r2SCAN on HSE06 geometries run on MgO [Fm-3m], Li-vacancy pair (LiMg–VMg), charge 0, spin 1/2, about C2v symmetry, nucleus: Mg with 6 O at 2.02 to 2.32 Å, 2.32 Å from the atom with the most spin, mean of 4 alike finished: ²⁵Mg nuclear quadrupole coupling constant = 8.66 MHz, net spin within the atom's Voronoi cell = -0.002 electrons